DFT results

Within DFT-HSE06, Mo₂ZrCN₂ (I4/mmm, tetragonal) is found to have a density of states within about 0.4 eV of the Fermi level of 0.297 states/eV per atom.
Sr₂SBr₂ (R3̄m, rhombohedral) was studied in rVV10 (remark: without LO-TO splitting), where its highest zone-center phonon equals 225 cm-1.